Calculated properties

PdCrO2 delafossite; r²SCAN; density ρ: 7.08 g/cm3; energy relative to the most stable decomposition products: -24 meV/atom; cohesive energy: 5.01 eV per atom; DOS at the Fermi level: 0.13 per eV per atom
ReAl31Sb8As24 (R3m); r²SCAN+rVV10; density ρ: 4.06 g/cm3; energy relative to the most stable decomposition products: 88 meV/atom; cohesive energy: 3.86 eV per atom
thiospinel CuRh2S4; r²SCAN; density ρ: 5.60 g/cm3; energy relative to the most stable decomposition products: -46 meV/atom; cohesive energy: 4.38 eV per atom; DOS at the Fermi level: 0.75 per eV per atom [expt.: density = 5.48 g/cm³ (cuprorhodisite)]
orthorhombic BaIn (Cmcm); r²SCAN+rVV10; density ρ: 5.91 g/cm3; energy relative to the most stable decomposition products: -35 meV/atom; cohesive energy: 3.03 eV per atom; DOS at the Fermi level: 0.27 per eV per atom
NaInSi2O6 clinopyroxene; r²SCAN; density ρ: 4.13 g/cm3; energy relative to the most stable decomposition products: -23 meV/atom; cohesive energy: 5.62 eV per atom [expt.: density = 4.13 g/cm³ (pyroxene, calculated from X-ray cell)]
orthorhombic PuFeAl4 (Pmma); r²SCAN; density ρ: 6.61 g/cm3; energy relative to the most stable decomposition products: 16 meV/atom; cohesive energy: 4.07 eV per atom; DOS at the Fermi level: 0.48 per eV per atom
triclinic CaBi7Zr6O23(OH) (P1), nonmagnetic calculation; r²SCAN; density ρ: 7.24 g/cm3; cohesive energy: 5.63 eV per atom
cubic Pt8Ga7Sn8Te (F-43m); r²SCAN; density ρ: 10.57 g/cm3; energy relative to the most stable decomposition products: 55 meV/atom; cohesive energy: 4.39 eV per atom; DOS at the Fermi level: 0.28 per eV per atom